Computed values

Compound	System	Functional	Remark	Mean energy of the minority-spin Ce f level in the conduction band (above the valence band edge) [eV]	Bottom of the minority-spin Ce f level in the conduction band (above the valence band edge) [eV]	Top of the minority-spin Ce f level in the conduction band (above the valence band edge) [eV]	Filling of the minority-spin Ce f level in the conduction band [%]	Share on Ce of the minority-spin Ce f level in the conduction band [%]
cubic SrTiO3 (Pm-3m) with Ce on 6.25% of the Sr sites (1.0×10²¹ cm⁻³)	periodic array of neutral dopants, at the undoped r2SCAN lattice, no spin-orbit coupling	LAK on r2SCAN geometries	not checked against measurements; forms that distort the whole host were lower	4.23	3.99	4.56	0.0	60